In the lab, Co3C (Pnma) shows a density of 8.098 g/cm³ (X-ray).
Task: estimate the r²SCAN result for cementite-type tricobalt carbide.
Answer: D_calc 8.69 g/cc, decomposition energy ΔEd (compound minus competing phases) 234 meV atom⁻¹, cohesion energy 5.21 eV/atom and DOS(EF) 0.82 per eV per atom

Task: estimate the r²SCAN result for Mn2Co3Si [P-3m1, No. 164].
Answer: D_calc 7.87 g/cc, decomposition energy ΔEd (compound minus competing phases) 24 meV atom⁻¹, cohesion energy 4.57 eV/atom and DOS(EF) 0.23 per eV per atom